We ran r²SCAN+rVV10 on Sr4SeS3 (Pm-3m) and found that its energy separation between the two highest valence bands is 0.00 eV.
When Tl$_2$Ca$_3$Cl$_8$ (C2/m) is calculated with r²SCAN+rVV10, the energy separation between the two highest valence bands is 0.03 eV.
We ran r²SCAN+rVV10 on C16H12Cl2N2S3 (C2/c) and found that its energy separation between the two highest valence bands is 0.02 eV.
When NaYMgWO$_6$ (P2$_1$) is calculated with r²SCAN, the energy separation between the two highest valence bands is 0.00 eV.
We ran r²SCAN+rVV10 on CaAl$_2$Br$_8$ (C2/m) and found that its energy separation between the two highest valence bands is 0.05 eV.
We ran r²SCAN on RbSrBO$_3$ (P6$_3$/mmc) and found that its energy separation between the two highest valence bands is 0.00 eV.
We ran r²SCAN+rVV10 on C$_{11}$H$_{16}$N$_2$O$_2$SiW (P$\bar{1}$) and found that its energy separation between the two highest valence bands is 0.06 eV.
We ran r²SCAN on YZnAsS (R$\bar{3}$m) and found that its energy separation between the two highest valence bands is 0.09 eV.
When zirconium sesquioxide (Zr$_2$O$_3$) (Pnma) is calculated with r²SCAN, the energy separation between the two highest valence bands is 0.06 eV.
We ran r²SCAN on SrPdO$_3$ (R$\bar{3}$c) and found that its energy separation between the two highest valence bands is 0.16 eV.
When Ag$_7$AsS$_6$ (P2$_1$3) is calculated with r²SCAN, the energy separation between the two highest valence bands is 0.00 eV.
When C$_{36}$H$_{42}$O$_2$ (P$\bar{1}$) is calculated with r²SCAN+rVV10, the energy separation between the two highest valence bands is 1.00 eV.
When KTe2O6 (C2/m) is calculated with r²SCAN, the energy separation between the two highest valence bands is 0.01 eV.
We ran r²SCAN+rVV10 on Sr$_2$ScAlTe$_5$ (Cmc2$_1$) and found that its energy separation between the two highest valence bands is 0.00 eV.
We ran r²SCAN on Cs$_2$RbKV$_2$O$_7$ (C2/m) and found that its energy separation between the two highest valence bands is 0.01 eV.
We ran r²SCAN+rVV10 on tetragonal RbK2TaTe4 (I-42m, no. 121) and found that its energy separation between the two highest valence bands is 0.05 eV.